| compound | symmetry | functional | average imaginary part of the interband relative permittivity (800–2500 nm) |
|---|---|---|---|
| Mg2InN | Cmcm | r²SCAN | 17 |
| YRhGe3 | I4mm | r²SCAN | 29 |
| W3MnB4 | #25 | r²SCAN | 43 |
| Sc4AuAsTe2 | #10 | r²SCAN | 18 |
| Ag4SbS5 | I4/m | r²SCAN | 27 |
| Ba3Sr2Al5Sn | #187 | r²SCAN | 26 |
| Tm3Cu4Ge4 | #71 | r²SCAN | 18 |
| LaCu9Si4 | #140 | r²SCAN | 38 |
| Ba2PdPt2 | #15 | r²SCAN | 22 |
| NiAl (nickel monoaluminide) | #59 | r²SCAN | 22 |
| Mg8RhIn5 | #82 | r²SCAN | 87 |
| LaAgAl2Si | #107 | r²SCAN | 38 |